Formula & Space group & System & Method & Remark & Energy of substitution [eV] \\
\hline
CuAl2-type AgIn2 & - & As_{In}, 1 in 16 & r²SCAN & - & 0.33 \\
monoclinic AgCuAu2Sn2 & C2/m & Pd_{Ag}, 1 in 6 & r²SCAN & - & -0.82 \\
tetragonal Rh3Al & I4/mmm & Ge_{Al}, 1 in 8 & MACE-MPA-0 (machine-learned potential) & - & 0.89 \\
tetragonal Sc8SnSb5 & I-4 & Pb_{Sb} (site 1 of 2), 1 in 10 & HSE06 & - & 1.05 \\
orthorhombic tin monosulfide & Pnma & Br_{S}, 1 in 16 & vdW-DF3-opt1 & doubtful: it includes the strain energy of another functional's geometry & 0.31 \\
Ca4Ag3Ge & R-3m & Si substituting for Ge, 1 in 4 & LDA & - & 0.48 \\
orthorhombic sodium triniobate & Pmmn & Hf_{Nb} (4-fold site), 1 in 12 & r2SCAN+D3(BJ) & - & 0.52 \\
rhombohedral LaY3O6 & R3 & Lu_{La}, 1 in 4 & PBEsol & - & -0.17 \\
Cu3Au-type Ni3Sn & - & Ag_{Ni}, 1 in 24 & MACE-MPA-0 (machine-learned potential) & - & 1.02 \\
hexagonal ScNbC2 & P63/mmc & La_{Sc}, 1 in 8 & r²SCAN & doubtful & 3.28 \\
hcp Co & P63/mmc & Zr substituting for Co, 1 in 36 & MACE-MPA-0 (machine-learned potential) & - & 0.30 \\
6H-Ba4Ta2O9 & P63/m & In_{Ta}, 1 in 4 & r2SCAN+D3(BJ) & - & 9.90 \\
Ag2HfCl6 & - & Pb substituting for Ag in a sheet, 1 in 8 & LDA & doubtful: it includes the strain energy of another functional's geometry & 0.14 \\
hexagonal TiCr & P63/mmc & Fe_{Cr}, 1 in 18 & r²SCAN & - & -0.69 \\
hexagonal titanium monoxide & P-62m & Co_{Ti} (6-fold site), 1 in 18 & r2SCAN+rVV10 & doubtful: it includes the strain energy of another functional's geometry & 4.08 \\
rhombohedral SrMgPdAg & R3m & Ni_{Pd}, 1 in 8 & PBEsol & - & 1.31 \\